First-principles data

gaseous VOCl, name: chlorooxovanadium / G0W0@ωB97X-D3(BJ)//ωB97X-D3(BJ) (remark: not checked against measurements) / EB of occupied level 1 (numbered from the HOMO, degenerate levels grouped): 9.4 eV / EB of occupied level 2 (numbered from the HOMO, degenerate levels grouped): 11.5 eV / EB of occupied level 3 (numbered from the HOMO, degenerate levels grouped): 11.5 eV / EB of occupied level 4 (numbered from the HOMO, degenerate levels grouped): 11.5 eV / EB of occupied level 5 (numbered from the HOMO, degenerate levels grouped): 11.9 eV / EB of occupied level 6 (numbered from the HOMO, degenerate levels grouped): 12.9 eV